Calculated properties

## MnFe2MgN in No. 123
LDA results
remark: doubtful; without LO-TO splitting
highest-frequency Γ mode without LO–TO splitting: 558 cm⁻¹

## MoMnFeGa in No. 216
PBEsol results
remark: without LO-TO splitting
highest-frequency Γ mode without LO–TO splitting: 294 cm⁻¹